Computed values

Within HSE06-D3//r2SCAN+rVV10, ZnEt2 adsorbed on fluorinated bixbyite Y2O3(111), with 9.3 F per nm² (coverage 0.52 per nm², intact) (remark: not checked against measurements; one of several forms of this termination) is found to have an adsorption energy (negative if bound) of -1.07 eV.
Within RPBE on r2SCAN geometries, Ge solute in RhSi (#62) (rich limits set by the pure elements or spontaneous vacancies, ignoring other compounds) (remark: the same calculation in r2SCAN missed its lab check) is found to have an equilibrium activation energy Q for diffusion via Si vacancies in the Rh-rich limit, measured from its lowest-energy site of 2.10 eV and a Q (V_Si mechanism, equilibrium, Si-rich, from the most stable site) of 3.68 eV.
Within G0W0@ωB97X-D3(BJ)//ωB97X-D3(BJ), gaseous HfCl3(StBu) (name: (tert-butanethiolato)trichlorohafnium) (remark: not checked against measurements) is found to have an ionization energy of occupied level 13, counted from the highest, degenerate levels grouped of 15.8 eV, an ionization energy of occupied level 14, counted from the highest, degenerate levels grouped of 16.0 eV, an ionization energy of occupied level 15, counted from the highest, degenerate levels grouped of 18.3 eV, an ionization energy of occupied level 16, counted from the highest, degenerate levels grouped of 21.5 eV, an ionization energy of occupied level 17, counted from the highest, degenerate levels grouped of 22.9 eV and an ionization energy of occupied level 18, counted from the highest, degenerate levels grouped of 24.6 eV.
Within rev-vdW-DF2 with HSE06 band edges, Nb_Ge in ordered GeSe₀.₇₅S₀.₂₅ (#2) (an ordered alloy, on the 2i site with 1 S + 2 Se neighbours at a mean 2.53 Å, with the pure elements as reservoirs) (remark: not checked against measurements) is found to have a defect formation energy with EF halfway between the VBM and CBM of 0.72 eV and an equilibrium charge state for a mid-gap Fermi level of 1 e.